First-principles data

Na10Ni7Al12O36 (C2) was studied in r2SCAN meta-GGA, where its heat of formation equals -2.27 eV/atom.
Within r²SCAN+rVV10, Fe3CoB2 (Fmm2) is found to have a density of 7.69 g/cm^3, an energy relative to competing phases of 15 meV atom⁻¹, a cohesion energy of 5.64 eV/atom and an electronic DOS g(E$_F$) of 0.51 per eV per atom.
Fe$_2$RuAl$_3$ (P4/mmm) was studied in r2SCAN meta-GGA, where its density equals 6.36 g/cm^3, its energy relative to competing phases equals 108 meV atom⁻¹, its cohesion energy equals 4.79 eV/atom and its electronic DOS g(E$_F$) equals 0.51 per eV per atom.
Si$_3$S$_4$ (Cmmm) was studied in r²SCAN+rVV10, where its heat of formation equals -0.33 eV/atom.
Within r2SCAN meta-GGA, CaFeSn$_3$ (Pm-3n) is found to have a site magnetic moment (max.) of 2.42 μ_B, a magnetisation μ$_{0M}$ of 0.00 T, an absolute DOS spin polarization at E$_F$ of 0.00 % and a ferromagnetic stabilization energy relative to the lowest competing magnetic order of -39 meV per magnetic atom.
Fe$_2$IrPd (R-3m) was studied in r2SCAN meta-GGA, where its net magnetization equals 0.00 Bohr magnetons per atom.
Mn$_2$CuAl$_3$ (C2/m) was studied in r2SCAN meta-GGA, where its net magnetization equals 0.00 Bohr magnetons per atom.
Within a learned potential, on a structure that the potential relaxed and DFT didn't, FeScSe3 (Fddd) is found to have a MLIP-relaxed volume (no DFT relaxation) of 22.21 Å³ per atom, an energy of formation ΔE$_f$ from a machine-learned interatomic potential at the geometry optimized with that potential rather than DFT of -1.057 eV/atom and a MLIP energy above competing phases (MLIP-relaxed structure, no DFT relaxation) of 110 meV atom⁻¹.